- rhombohedral InYSe₂ in R3̄m: AK13 (remark: doubtful) average electron effective mass 0.90 m_e
- rhombohedral B₃Al₂P₂Sb₃ in R3m: PBEsol average electron effective mass 0.36 m_e
- monoclinic Zn₂CdMgS₄ in Cm: HSEsol average electron effective mass 0.20 m_e
- monoclinic Hg₃Zn₃Se₂S₄ in Cm: r2SCAN+SOC average electron effective mass 0.09 m_e
- CaZnP in C2/m: r2SCAN (remark: doubtful) average electron effective mass 0.45 m_e
- InGa3Al2P6 in P3m1: r2SCAN average electron effective mass 0.20 m_e
- rhombohedral GaAsO₃ in R3m: HLE16 average electron effective mass 0.39 m_e
- tetragonal Zn₃TeN₄ in I4̄2m: r2SCAN average electron effective mass 0.10 m_e